DFT-PBE run on HfSnS3O (space group Cm), +3.6% uniaxial strain along [010], other dimensions held finished: directionally averaged hole effective mass (harmonic mean) = 1.179 m_0, energy relative to the unstrained structure = 10.64 meV/atom, applied uniaxial stress (σ > 0 for tension) = 4.285 GPa
DFT-PBE run on trigonal TiSiC2 (space group P3m1), -2.4% uniaxial strain along [1-100], other dimensions held finished: calculated direct band gap = 0.911 eV